{"formula": "cubic CoSi (cobalt monosilicide)", "sg": "P2₁3", "case": "interstitial sulfur, most stable site, S taken from H2S with release of H2", "xc": "PBEsol on rescaled r2SCAN geometries", "remark": "not checked against measurements; the small cell strains the interstitial, raising its energy", "solution energy E_sol excluding zero-point energy [eV]": 6.66, "ΔE_sol (with r2SCAN ZPE correction) [eV]": 6.61}
{"formula": "elementary step AlI₃* → AlI₂* + I* on NiAl(110) (Al/Ni termination, CH₂CHCH₂ precoverage 3.2 nm⁻²)", "case": "0.94 nm² cell", "xc": "optB88-vdW//rev-vdW-DF2", "remark": "the same calculation in rev-vdW-DF2 missed its lab check on clean surfaces' barriers; the layer rearranges into a higher form than its reference, and a lower one may exist; the surface itself rearranges", "transition-state energy relative to the adsorbed reactant [eV]": 0.39}
{"formula": "ordered Hf₀.₅Zr₀.₅O₂", "sg": "Pc", "case": "defect pair of lanthanum replacing hafnium and scandium replacing hafnium, polar orthorhombic phase, Hf and Zr in alternate (001) planes, charge -1, spin 1/2, about C1 symmetry, nucleus: O with 2 Hf at 2.05 to 2.15 Å and 1 Zr at 2.15 Å, 4.55 Å from the atom with the most spin", "xc": "HSE", "remark": "this charge is never the stable one", "a_iso(¹⁷O) [MHz]": -4.18, "A_dip(¹⁷O) (A∥ = A_iso + 2A_dip) [MHz]": -4.15, "¹⁷O NQCC [MHz]": 1.58, "electric field gradient asymmetry parameter": 0.52, "Voronoi spin population of the atom [electrons]": 0.023, "spin-up minus spin-down s occupation in the atom's PAW sphere [electrons]": 0.001}
{"formula": "In-Ga-O in the amorphous phase (In:Ga at. ratio 1:1)", "case": "O atom (bonded to 1 In and 2 Ga; 1.79 Å from the defect) at an O vacancy holding one H (charge +1; as H on metal; the missing O was bonded to 1 In and 2 Ga; nearest metals Ga at 1.6 Å, In at 2.1 Å, Ga at 2.1 Å, In at 3.5 Å and Ga at 3.7 Å)", "xc": "r²SCAN", "remark": "not checked against measurements; a learned potential made the glass; without the cell's charged background, about 0.2 eV higher per unit of positive charge; with the core hole its sign may differ", "initial-state ΔBE(O 1s) vs. the O mean in the defect-free film [eV]": 0.25, "change in the atom's initial-state O 1s binding energy on introducing the defect [eV]": 0.67}
{"formula": "hexagonal Ru (ruthenium metal)", "sg": "P6₃/mmc", "case": "random distribution of Ge on the Ru sublattice, 12.0 per 100 lattice sites", "xc": "r2SCAN on PBEsol geometries", "N(E_F) [states/(eV atom)]": 0.81}
{"formula": "surface-fluorinated monoclinic ZrO₂(1̄11) (F coverage: 18.0 atoms/nm²)", "case": "ligand transfer F* + TiCl4 → Cl* + TiFCl3, which hands Cl to a top Zr atom (originally bonded to 5 F and 3 O; already with 1 Cl in place of as many F), 1.33 nm² cell", "xc": "ωB97M-V//r2SCAN+rVV10", "remark": "not checked against measurements; the starting surface has a lower form; the surface is metastable, as it has a lower form", "energy of the deepest minimum found relative to the separated reactants [eV]": -1.16}
{"formula": "a-InGaZnO (In:Ga:Zn = 2:1:3)", "case": "O atom (bonded to 1 In and 3 Zn at 1.90 to 2.06 Å), defect-free, quenched sample 3", "xc": "r2SCAN with semicore states", "remark": "such values missed their lab check; a learned potential made the glass", "NQCC C_Q for ¹⁷O [MHz]": 1.70}
{"formula": "gas-phase dissociation Hf(OMe)3(OSiMe3)⁻ → Hf(OMe)2(OSiMe3)⁻ + OCH3", "xc": "ωB97M-V//ωB97X-D3(BJ)", "remark": "not checked against measurements; the ion is at best metastable", "energy of dissociation at 0 K [eV]": 4.04}
{"formula": "(010)-oriented YF₃ surface", "case": "reaction Y(HCOO)2* + F* → Y vacancy + YF(HCOO)2(g) at a top Y atom (originally bonded to 8 F), 1.66 nm² cell", "xc": "rev-vdW-DF2//r2SCAN+rVV10", "remark": "not checked against measurements", "energy required for desorption of the etch product [eV]": 5.28}
{"formula": "bare p(2×2) reconstruction of Ge(100), dimers buckled", "case": "reaction Ti(NMe2)4 → Ti(NMe2)3* + NMe2* (dissociative adsorption), 1.28 nm² cell", "xc": "r2SCAN+rVV10", "remark": "a more strongly bound state lies off this path; the saddle covers only a later part of the step", "ZPE correction to the activation barrier, relative to the adsorbed state [eV]": 0.00}
{"formula": "In-Ga-O in the amorphous phase (In:Ga at. ratio 3:1)", "case": "In atom (bonded to 5 O at 2.07 to 2.18 Å), defect-free, quenched sample 8", "xc": "r2SCAN with semicore states", "remark": "such values missed their lab check, which had only other elements; a learned potential made the glass", "indium-115 quadrupolar coupling C_Q [MHz]": -209}
{"formula": "the gas-phase ligand exchange RhCl3 + Si2H6 → RhHCl2 + SiH3SiH2Cl", "xc": "transition-state theory with Eckart tunneling on PW6B95-D3(BJ)//ωB97X-D3(BJ)", "remark": "not checked against measurements; in ωB97M-V at 300 °C it's limited by collisions, so only an upper bound; a ground state's spin is unsure; needs a change of spin, so may be far slower; overstated, as the saddle lies below the reactants; a path in another spin may be far faster", "log10 of the high-pressure-limit rate constant (cm³ molecule⁻¹ s⁻¹) for the triplet pathway at 100 °C": -9.5, "log10 of the high-pressure-limit rate constant (cm³ molecule⁻¹ s⁻¹) for the triplet pathway at 200 °C": -9.4, "log10 of the high-pressure-limit rate constant (cm³ molecule⁻¹ s⁻¹) for the triplet pathway at 300 °C": -9.4, "log10 of the high-pressure-limit rate constant (cm³ molecule⁻¹ s⁻¹) for the triplet pathway at 400 °C": -9.6}